Compound & Space group & Case & Functional & Remark & Surface energy σ [J/m^2] \\
\hline
MoZnO4 & P21/c, no. 14 & (010) facet, 10.2-Å-thick slab & HSE06 & - & 0.25 \\
RuVO3 & P-1, no. 2 & (010) facet, 8.5-Å-thick slab & r²SCAN & doubtful & 1.65 \\
Sc2MgB6 & P6/mmm, no. 191 & (10-10) facet, 18.6-Å-thick slab & r²SCAN & - & 2.94 \\
MgAs2O6 & P-31m, no. 162 & (11-20) facet, 9.6-Å-thick slab & HSE06 & - & 1.33 \\
wurtzite CdTe & P63mc & (10-10) surface, 11.9 Å film & r2SCAN+rVV10 & doubtful: it includes the strain energy of another functional's geometry & 0.33 \\
TlYGeBr6 & P312, no. 149 & (11-20) facet, 10.8-Å-thick slab & LDA & doubtful: it includes the strain energy of another functional's geometry & 0.26 \\
Ti3PdAl2 & Cmmm & (100) surface, 3.8 Å film & SevenNet-0 (machine-learned potential) & - & 1.74 \\
InHf6N & R-3, no. 148 & (11-20) facet, 8.4-Å-thick slab & HSE06 & doubtful: it includes the strain energy of another functional's geometry & 2.05 \\
Al5Cu4Co & C2/m, no. 12 & (010) facet, 6.0-Å-thick slab & HISS & doubtful: it includes the strain energy of another functional's geometry & 1.64 \\
Zr2ScN3 & P-3m1, no. 164 & (10-10) facet, 5.5-Å-thick slab & r2SCAN+SOC & doubtful: it includes the strain energy of another functional's geometry & 3.09 \\
MgBaH4 & Cmcm, no. 63 & (110) facet, 11.8-Å-thick slab & PBEsol & - & 0.62 \\
Sn3Se4 & C2/m, no. 12 & (001) facet, 6.2-Å-thick slab & r2SCAN+rVV10 & - & 0.55 \\
PdScP & Pnma, no. 62 & (001) facet, 3.7-Å-thick slab & PBEsol & - & 1.74 \\
In2AgCa3 & P4/mmm, no. 123 & (110) facet, 13.1-Å-thick slab & HSE06 & doubtful: it includes the strain energy of another functional's geometry & 0.61 \\
Ni3Co2 & I4/mmm, no. 139 & (110) facet, 3.4-Å-thick slab & HSEsol & doubtful: it includes the strain energy of another functional's geometry & 2.04 \\
ordered Nb2CSi0.5Ge0.5 & P-6m2, no. 187 & (11-20) facet, 6.4-Å-thick slab & r²SCAN & - & 2.43 \\
GaBa & I4/mmm, no. 139 & (100) facet, 3.7-Å-thick slab & r²SCAN & - & 0.68 \\
GaNi2Sc3 & P4/mmm, no. 123 & (101) facet, 12.0-Å-thick slab & HISS & doubtful: it includes the strain energy of another functional's geometry & 1.64 \\
Sr2FeNbO6 & P21/c & (010) surface, 8.3 Å film & HISS & not the ground state; doubtful: it includes the strain energy of another functional's geometry & 1.31 \\
Eu2H3Br & P-3m1, no. 164 & (11-20) facet, 4.0-Å-thick slab & PBEsol+SOC & - & 0.59 \\
ordered Mg0.5Zn0.5O & P-4m2, no. 115 & (100) facet, 11.3-Å-thick slab & LDA & doubtful: it includes the strain energy of another functional's geometry & 1.41 \\
AuNb & Cmme, no. 67 & (100) facet, 7.2-Å-thick slab & r2SCAN+D3(BJ) & - & 2.26 \\
Ru2NdGe2 & I4/mmm, no. 139 & (100) facet, 6.3-Å-thick slab & r2SCAN+rVV10 & doubtful: it includes the strain energy of another functional's geometry & 2.22 \\
Zn2SiF8 & C2/m, no. 12 & (001) facet, 8.5-Å-thick slab & mBEEF & doubtful: it includes the strain energy of another functional's geometry & 0.21 \\
Al3Ag4 & Cm, no. 8 & (010) facet, 7.4-Å-thick slab & r²SCAN & - & 0.99 \\
Cd2OTe & I-42d, no. 122 & (110) facet, 4.1-Å-thick slab & r²SCAN & - & 0.28 \\
AlCo4W & P-3m1, no. 164 & (10-10) facet, 12.0-Å-thick slab & r2SCAN+rVV10 & - & 2.68 \\
NiPtFe4 & Pmmm, no. 47 & (110) facet, 8.3-Å-thick slab & LDA & doubtful: it includes the strain energy of another functional's geometry & 2.76 \\
ZnSiSb2 & I-42d & (110) surface, 6.4 Å film & MS1 & doubtful: it includes the strain energy of another functional's geometry & 0.64 \\
Au2Cu & P-62m & (10-10) surface, 13.0 Å film & vdW-DF3-opt1 & doubtful: it includes the strain energy of another functional's geometry & 1.31 \\
RhPd4Ni4 & I4/mmm & (110) surface, 11.2 Å film & PBEsol & - & 1.94 \\
Rh6Zr5Sc & Cmmm, no. 65 & (010) facet, 13.8-Å-thick slab & r²SCAN & - & 1.51 \\